Simulation summary

A neutral Sn vacancy (site 4 of 7) in SnGe (space group R3m) (42-atom cell) was studied in DFT-r2SCAN, where its density of states within about 0.4 eV of the Fermi level equals 0.197 states/eV per atom.
The (110) surface of ScRhCoIn (space group F-43m) (4.4 Å film) was studied in PBEsol+DMFT, where its largest lasting moment of a d shell in the paramagnet equals 0.623 μB, its largest instantaneous moment of a d shell equals 1.504 μB and its mass enhancement of the quasiparticles equals 1.724.
YRh6Si4 (space group P-6m2) was studied in AM05, where its density of states within about 0.4 eV of the Fermi level equals 0.376 states/eV per atom.
Within MGGAC, PdSi15O32 (space group P1) is found to have a largest spin moment on one atom of 0.935 μB.
Within DFT-r2SCAN, the TiGe(001) surface (space group Cmcm) (slab thickness = 12.8 Å) is found to have a mean distance to the nearest neighbour of 2.561 Å, a distance between the film's outermost nuclei of 11.43 Å and a shortest distance between two atoms of 2.526 Å.
Within r2SCAN+SOC, the neutral Pt_Ge defect (next to 1 Ni and 8 Pt) in Pt5NiGe3 (space group Cm) (27-atom supercell) is found to have a density of states within about 0.4 eV of the Fermi level of 0.445 states/eV per atom.
Within r2SCAN+SOC, B6P3AsSb2 (space group Cm) is found to have a computed widest gap near the Fermi level of 0.732 eV and a computed gap between filled and empty levels of 0.732 eV.
A sheet of Sn2TeS6 (space group P-31m) (4 layers) was studied in TM, where its ionization energy equals 5.94 eV.